Calculated properties

* Ba4ZnTiTa2O12 (I41/amd): HSE06 hybrid DFT calculated band-gap energy 3.76 eV
* Cu2GeSe3 (copper germanium selenide) (Cc): r2SCAN meta-GGA selenium 4p band centre (filled states only, valence band top at zero) -4.12 eV